Computed values

ordered Sn0.25Ge0.125Si0.625 (space group P3m1), neutral silicon-on-germanium antisite defect (Si_Ge) (site 2 of 2), 64-atom supercell, elemental reference states by AM05 (remark: doubtful: it includes the strain energy of another functional's geometry) → energy of formation 0.04 eV
Al5As2GaP4 (space group P3m1), neutral gallium-on-phosphorus antisite defect (Ga_P) (site 1 of 4), 36-atom supercell, elemental reference states by r2SCAN+D4 (remark: doubtful: it includes the strain energy of another functional's geometry) → energy of formation 3.83 eV